Computed values

Within r2SCAN+rVV10, CsLiIn2Cl8 [R-3] is found to have an absolute value of eQV_zz/h at the lithium nucleus of 0.0054 MHz, a highest zero-field quadrupole resonance frequency of the Li nuclei of 0.0027 MHz, a main component V_zz of the EFG tensor at In of 1.88 ×10²¹ V/m², a η_Q(In) of 0.00, an absolute value of eQV_zz/h at the indium nucleus of 35.1 MHz and a highest zero-field quadrupole resonance frequency of the In nuclei of 5.85 MHz.
gallium telluride (Ga2Te3) [P2_1/c] was studied in r2SCAN+rVV10, where its number of 4s electrons per gallium atom in filled states equals 1.2, its mean energy of the filled gallium 4s states measured from the valence band edge equals -6.99 eV, its number of 4p electrons per gallium atom in filled states equals 1.9, its number of 5s electrons per tellurium atom in filled states equals 1.7, its mean energy of the filled tellurium 5s states measured from the valence band edge equals -10.90 eV and its number of 5p electrons per tellurium atom in filled states equals 4.2.
strontium calcium fluoride (Sr2CaF7) [C2/m] was studied in HSE06, where its calculated smallest direct band-gap energy E_g,dir equals 1.60 eV.
Within r2SCAN+rVV10, C16H16N2O2 [P-1] is found to have an E_form of -0.17 eV atom⁻¹.
the Y-Rh-Ag compound Y2Rh2Ag [P4/mbm] was studied in r2SCAN, where its avg. Bader vol. (Y) equals 15.0 Å3, its avg. Bader vol. (Rh) equals 23.9 Å3 and its avg. Bader vol. (Ag) equals 23.9 Å3.
Within r2SCAN+U, Ni2Si(P2O7)2 [C2/c] is found to have an electron density-of-states effective mass of 25 mₑ, a conduction band effective density of states N_c at 300 K of 3.1e+21 cm⁻³, a gap to the next-higher conduction band in the same spin channel of 0.03 eV, a hole effective mass of 8.8 mₑ, a hole density-of-states effective mass of 9.4 mₑ and an effective density of states in the valence band at 300 K of 7.3e+20 cm⁻³.
the Y-Pd-Zn compound Y7Pd2Zn [P4/mbm] was studied in r2SCAN, where its E_form equals -0.46 eV atom⁻¹.
Within r2SCAN, the Mössbauer signal from 99Ru nuclei in Nb-V-Ru compound Nb14VRu [P4/mmm] is found to have an isomer shift (IS) at the Ru site relative to Ru metal of 0.05 mm/s, a quadrupole coupling eQV_zz at the Ru site of 0.14 mm/s, a main component V_zz of the EFG tensor at Ru of 1.82 ×10²¹ V/m² and a η_Q(Ru) of 0.00.